| Formula | Symmetry | Theory | Result |
|---|---|---|---|
| YCuAu4Ga2 | R-3m, No. 166 | r2SCAN meta-GGA | elastic tensor component C11 181 GPa; elastic tensor component C12 100 GPa; elastic tensor component C13 86.5 GPa; elastic tensor component C33 116 GPa; elastic tensor component C44 23.8 GPa; elastic tensor component C14 -16.3 GPa |
| CaLa2Rh4As3 | P-4m2 | r2SCAN meta-GGA | elastic tensor component C11 183 GPa; elastic tensor component C12 86.6 GPa; elastic tensor component C13 74.4 GPa; elastic tensor component C33 140 GPa; elastic tensor component C44 22.5 GPa; elastic tensor component C66 78.2 GPa |
| C3H6KNO5 | P21/c, No. 14 | r2SCAN+rVV10 | elastic tensor component C44 13.2 GPa; elastic tensor component C55 11.0 GPa; elastic tensor component C66 10.9 GPa; elastic tensor component C15 2.2 GPa; elastic tensor component C25 -1.7 GPa; elastic tensor component C35 2.7 GPa |
| Sr2NiCuGe4 | Amm2, No. 38 | r2SCAN meta-GGA | elastic tensor component C11 133 GPa; elastic tensor component C12 39.1 GPa; elastic tensor component C13 59.9 GPa; elastic tensor component C22 97.9 GPa; elastic tensor component C23 48.9 GPa; elastic tensor component C33 133 GPa |
| Ir2AuB2 | I4/mmm, No. 139 | r2SCAN meta-GGA | elastic tensor component C11 357 GPa; elastic tensor component C12 127 GPa; elastic tensor component C13 176 GPa; elastic tensor component C33 344 GPa; elastic tensor component C44 107 GPa; elastic tensor component C66 74.9 GPa |
| copper metavanadate (CuV2O6) | C2/c, No. 15 | r2SCAN meta-GGA | elastic tensor component C11 153 GPa; elastic tensor component C12 59.9 GPa; elastic tensor component C13 46.9 GPa; elastic tensor component C22 90.1 GPa; elastic tensor component C23 41.2 GPa; elastic tensor component C33 110 GPa |
| LaScAl4 | R-3m, No. 166 | r2SCAN meta-GGA | elastic tensor component C11 147 GPa; elastic tensor component C12 44.3 GPa; elastic tensor component C13 51.1 GPa; elastic tensor component C33 119 GPa; elastic tensor component C44 66.1 GPa; elastic tensor component C14 5.1 GPa |
| La2MgMoO6 | P21/c | r2SCAN+U | elastic tensor component C46 1.1 GPa |
| dimethyltellurium diiodide (C2H6TeI2) | C2/c, No. 15 | r2SCAN+rVV10 | elastic tensor component C11 12.8 GPa; elastic tensor component C12 8.2 GPa; elastic tensor component C13 9.4 GPa; elastic tensor component C22 13.1 GPa; elastic tensor component C23 5.7 GPa; elastic tensor component C33 12.5 GPa |
| SrY(BO3)2 | R-3, No. 148 | r2SCAN meta-GGA | elastic tensor component C11 168 GPa; elastic tensor component C12 74.1 GPa; elastic tensor component C13 69.5 GPa; elastic tensor component C33 94.5 GPa; elastic tensor component C44 35.7 GPa; elastic tensor component C14 18.2 GPa |
| V4CrAl | C2/m, No. 12 | r2SCAN meta-GGA | elastic tensor component C46 2.5 GPa |
| WP4O13 | P-1, No. 2 | r2SCAN+rVV10 | elastic tensor component C11 157 GPa; elastic tensor component C12 42.2 GPa; elastic tensor component C13 8.4 GPa; elastic tensor component C22 99.5 GPa; elastic tensor component C23 -1.2 GPa; elastic tensor component C33 36.7 GPa |
| Sc5Rh | C2/m, No. 12 | r2SCAN meta-GGA | elastic tensor component C46 -4.9 GPa |
| Y4GaTe2Se | P2/m, No. 10 | r2SCAN+rVV10 | elastic tensor component C44 56.1 GPa; elastic tensor component C55 55.4 GPa; elastic tensor component C66 43.1 GPa; elastic tensor component C15 -18.8 GPa; elastic tensor component C25 19.8 GPa; elastic tensor component C35 0.2 GPa |
| BaCaPtGa | Amm2 | r2SCAN meta-GGA | elastic tensor component C11 66.7 GPa; elastic tensor component C12 17.3 GPa; elastic tensor component C13 14.8 GPa; elastic tensor component C22 52.4 GPa; elastic tensor component C23 20.4 GPa; elastic tensor component C33 31.1 GPa |
| ZnInGeAs3 | Cm, No. 8 | r2SCAN+rVV10 | elastic tensor component C46 -9.2 GPa |